otherwise H-saturated Ge(001)(2×1), reaction Ga(CH3)3(g) → Ga(CH3)2* + CH3* (dissociative adsorption) at the two atoms of one dimer (bare Ge and bare Ge), periodic surface cell, 2.56 nm² by r2SCAN+rVV10 → length of the new Ga-Ge bond in the product 2.43 Å, length of the new C-Ge bond in the product 1.97 Å
surface reaction SiCl$_2$I$_2$* → SiCl$_2$I* + I* on the Ni-terminated δ-Ni$_2$Si(100) surface (axes b < a < c) by rev-vdW-DF2 (remark: the barrier may be too low, as DFT didn't follow the whole path) → Si-I distance in the transition state (breaking bond) 2.84 Å, magnitude of the transition state's imaginary frequency (rigid slab) 40 cm-1, net Bader charge on the adsorbate in the transition state -0.28 e, zero-point correction to the forward barrier -0.03 eV
substrate-free Hf$_{0.5}$Zr$_{0.5}$O$_2$ film 2 cation layers thick, cut parallel to the (111) plane of the monoclinic P21/c crystal, layered order with Hf and Zr each on every other plane, no surface passivation by HSE06 on r2SCAN+rVV10 geometries (remark: not checked against measurements; the k-mesh can miss a band edge) → electron affinity (from the bulk band edge, mean of both faces) 2.62 eV
monoclinic HfO$_2$, As replacing Hf (AsHf), net spin moment: 0 μB for charge +1, 1 μB for charge 0 by DD-r2SCAN + one-dimensional multiphonon theory with HSE06 coupling (remark: one charge is never the lowest (negative U); from an extrapolated curve; other routes probably dominate; depends on where the coupling is taken; such values missed their lab check badly, and real capture can be far faster) → direct multiphonon capture cross-section at 300 K (electron capture at charge +1) 4.5e-17 cm²
OH-containing amorphous SiO$_2$ (OH/Si molar ratio 1/6, cell composition Si$_{36}$O$_{75}$H$_6$), reaction Si-O + HF → Si-F + H-O of one molecule with one Si-O bond, at one 1.62 Å bond picked for a low product, with the attacked Si bonded to 4 O, and the leaving O to 2 Si at an angle of 138° to the bond, with the molecule beside it, before it reacts by r2SCAN+rVV10 (remark: the glass is a bond-switching model) → Bader charge of the attacked Si 3.27 e, Bader charge of the leaving O -1.63 e, Bader charge of the molecule's F -0.79 e, Bader charge of the transferred H 0.75 e
CH$_3$C(C)CHCC(a) → CH$_3$C(C)CHC(a) + C(a) on Ru(0001) precovered with 11.8 × 10¹⁴ O atoms/cm², cell cross-section 1.02 nm^2 by rev-vdW-DF2 (remark: this method missed its lab check on clean surfaces' barriers) → activation barrier from the adsorbed reactant 1.81 eV, reverse activation barrier from the separately adsorbed products 1.10 eV, energy of the transition state less that on the clean surface, both relative to the gas 2.94 eV
solid Ru(C11H17)(C7H5F6) (C11H17 has SMILES CCc1c(C)c(C)[c-](C)c1C, C7H5F6 has SMILES C=C(C=C([CH2-])C(F)(F)F)C(F)(F)F), crystallizing as discrete molecules in P21, with Z = 2 for the primitive cell by rev-vdW-DF2 → density 1.745 g/cm³, lattice constant along the unique axis 13.348 Å
decomposition AlH$_2$Cl* → AlH$_2$* + Cl* over Al-terminated γ-TiAl(110) by rev-vdW-DF2 (remark: this method missed its lab check) → energy of the transition state relative to the gas-phase reactant -1.56 eV
elementary step AlH(CH3)2* + RhCl3* → AlH(CH3)2Cl* + RhCl2* on Al/Rh-terminated RhAl(110) by r2SCAN+rVV10//rev-vdW-DF2 (remark: the same calculation in rev-vdW-DF2 missed its lab check; a bond is so stretched that an adsorbate may be little more than its pieces; the saddle is only one stage's, and another may be higher; DFT didn't follow the whole path) → activation barrier from the separately adsorbed reactants 0.23 eV
α-cristobalite SiO2(101) with 4.9 single silanols per nm², Cl atom (in C4H9Cl2HfO; bonded to Hf; one of 2 alike) of the adsorbed product of the step O-HfCl3* + tBuOH → O-HfCl2(OtBu)* + HCl (earlier: HfCl4 binds at O-H and loses Cl as HCl), coverage 0.61 per nm² by r2SCAN ΔSCF on r2SCAN+rVV10 geometries (remark: not checked against measurements; the product may have lower forms) → core-level Cl 2p3/2 binding-energy shift (relative to Cl bonded to Hf in gaseous HfCl4) -1.76 eV, initial-state part of the Cl 2p3/2 shift (relative to Cl bonded to Hf in gaseous HfCl4) -1.15 eV, final-state (screening) part of the Cl 2p3/2 shift (relative to Cl bonded to Hf in gaseous HfCl4) -0.61 eV
Si in place of Hf paired with a vacancy of O at the 180° domain wall on (010) in polar orthorhombic (Pca21) HfO2, with the tetragonal pattern reversed and the polar layers in register, which is locally Pbca, charge 0, defect at (0, 0, 0) and (0.25, -0.25, -0.25) of the non-polar parent's cell, 3-fold O site, one defect per 53 Å² of wall by r2SCAN+rVV10 → shortest bond of Si (at its best place at the wall) 1.73 Å, Bader charge of Si (at its best place at the wall) 1.92 e, shortest bond of Si (in its preferred domain) 1.73 Å, Bader charge of Si (in its preferred domain) 1.92 e
gaseous InMe2(hmds), hmds: bis(trimethylsilyl)amido by PBE0-D3(BJ) → dipole moment 1.43 D, HOMO energy -6.38 eV, calculated HOMO-LUMO gap 5.68 eV, zero-point energy 784.7 kJ/mol, standard entropy at 298 K 654 J/(mol K), harmonic wavenumber of the strongest infrared band 1020 cm-1
organosilicate glass (SiCOH) with CH2 as a quarter of its bridges (modelled as Si32C16O48H32), reaction Si-C + H2 → Si-H + H-C of one molecule with one Si-C bond, at one 1.86 Å bond picked for a low transition state, with the attacked Si bonded to 1 O and 3 C, and the leaving C to 2 H and 2 Si at angles of 99°, 107° and 132° to the bond, in the product by r2SCAN+rVV10 (remark: the glass is a bond-switching model) → distance from the attacked Si to the leaving C 3.18 Å, distance from the attacked Si to the molecule's attacking H 1.48 Å, distance from the molecule's attacking H to the transferred H 2.34 Å, distance from the leaving C to the transferred H 1.09 Å
interfacial W in the Mo(110)/N-TaN(0001) coincidence interface (N-terminated TaN, WC structure type), most favorable segregation site, 1 solute per 1.05 nm², supercell with 15:14 surface cells, rotation angle 0.4°, in-plane strains in TaN of 1.4% and -0.7% by r²SCAN (remark: an idealized interface, with no sites tried inside the TaN) → shortest W-Mo distance from the solute 2.68 Å, Bader charge of the W solute -0.18 e, Hirshfeld magnetic moment of the W solute 0.00 μB, Voronoi volume of the W solute 15.8 Å³
orthorhombic (Pca2_1) HfO$_2$(001) ferroelectric capacitor with Al(111) electrodes at zero bias, sharp-interface monodomain model, 8 cation planes, fcc Al strained to the film's in-plane cell, cubic fluorite reference for P by PBEsol on r2SCAN+rVV10 geometries (remark: the same calculation in r2SCAN+rVV10 missed its lab check; the electrode is strained by up to 7.3%; includes any change in the interface's bonding) → change in the electron barrier on polarization switching (pointing away from the electrode minus toward it) -0.04 eV
reaction 7 Al(CH3CH(CH2)CH3)3(g) + TiF4(g) → Al3Ti(s) + 4 Al(CH3CH(CH2)CH3)2F(g) + 13 CH3C(CH2)CH3(g) + 13/2 H2(g) by optB88-vdW//rev-vdW-DF2 (remark: this method missed its lab check, putting depositions too far uphill) → electronic reaction energy 7.97 eV, reaction free energy with each gas at 1 bar (200 °C) -4.97 eV, reaction free energy with each gas at 1 bar (300 °C) -7.28 eV, reaction free energy with each gas at 1 bar (400 °C) -9.59 eV
InGaZnO$_4$ (#10), complex formed by Al replacing Zn and N replacing O (AlZn–NO), Ga and Zn ordered in rows, charge +1, spin 1/2, on the O site with 2 Ga and 2 Zn at a mean 2.03 Å, about Cs symmetry, nucleus: O with 2 Ga at 1.92 Å, 1 Zn at 2.03 Å and 1 Al at 2.22 Å, 2.79 Å from the atom with the most spin by PBEsol on HSE06 geometries → isotropic ¹⁷O hyperfine coupling a -14.6 MHz, axial ¹⁷O hyperfine coupling b (A∥ = a + 2b) -5.06 MHz, quadrupole coupling eQVzz/h of ¹⁷O 3.79 MHz, net spin on the atom (in its Voronoi cell) 0.030 electrons
reaction Ru(EtCp)* + H* → Ru* + EtCpH* on Ru/Si-terminated CsCl-type RuSi(110), EtCpH: 1-ethylcyclopentadiene by rev-vdW-DF2 (remark: the saddle has no imaginary mode on a rigid slab; close to its periodic image, so may depend on the cell's size; the saddle is only one stage's, and another may be higher; the barrier may be too low, as DFT didn't follow the whole path; DFT didn't follow the whole path) → Ru-C distance in the transition state (breaking bond) 3.38 Å, C-H distance in the transition state (forming bond) 1.10 Å, net Bader charge on the adsorbate in the transition state -1.45 e, zero-point correction to the forward barrier 0.06 eV
Si3N4 on the polar faces of Al0.25Ga0.75N, Si atom (bonded to 4 N at 1.71 to 1.78 Å; 5.9 Å from the defect's centre; 5.0 Å into the amorphous Si3N4 from the interface at the N face (000-1) of Al0.25Ga0.75N) at interstitial H (charge +1; 1.5 Å into the amorphous Si3N4 from the interface at the metal face (0001) of Al0.25Ga0.75N) in a stack by HSE06 (remark: one small model of the interface) → intrinsic-atomic-orbital (IAO) charge of Si (ground state) 1.49 e
amorphous In2O3, In atom (bonded to 5 O; to 4 O without the defect; 3.08 Å from the defect) at an O vacancy holding one H (charge +1; as H on metal; the missing O was bonded to 3 In; nearest metals In at 1.6 Å, In at 2.2 Å, In at 2.4 Å, In at 3.1 Å and In at 3.8 Å) by LAK on r2SCAN geometries (remark: such values missed their lab check, which had only other elements; a learned potential made the glass; includes a lasting rearrangement of the glass) → quadrupole coupling C_Q of ¹¹⁵In 157 MHz
oxygen vacancy (V_O) in amorphous gallium zinc oxide with Ga:Zn = 1:5, site mean by HSE06 (relaxed in HSE06) (remark: a learned potential made the glass; not checked against measurements; in r2SCAN it would probably ionise first at most sites; a larger cell would probably lower r2SCAN's barrier at most sites) → lowest single-hop barrier (charge 0, the vacancy moves) 1.69 eV
gaseous TiMeF3, name: trifluoro(methyl)titanium by ωB97M-V//ωB97X-D3(BJ) (remark: not checked against measurements) → vertical ionization energy 11.28 eV, adiabatic ionization energy 10.31 eV, vertical electron affinity 0.56 eV, adiabatic electron affinity 1.38 eV, anion vertical detachment energy 2.11 eV
SiCl$_3$OC(CH$_3$)(CHC(CH$_3$)(O)) on the Co/Si-terminated CoSi(100) surface by detailed balance with unit sticking on rev-vdW-DF2 (remark: this method missed its lab check on binding energies; a lower, chelated state may have been missed) → log10 of the desorption rate constant in s⁻¹ (200 °C) -3.1, log10 of the desorption rate constant in s⁻¹ (300 °C) 0.9, log10 of the desorption rate constant in s⁻¹ (400 °C) 3.6
tantalum substituted on the hafnium site at the 180° domain wall on (100) in ferroelectric Pca2_1 Hf$_{0.5}$Zr$_{0.5}$O$_2$, with the tetragonal pattern reversed and the polar layers in register, cations ordered in planes that alternate along c, charge +1, defect at (0, 0, 0) of the non-polar parent's cell, one defect per 51 Å² of wall, wall moving with oxygen crossing the cation plane by LDA on r2SCAN+rVV10 geometries (remark: not checked against measurements) → barrier for the same area of wall without the defect 0.138 eV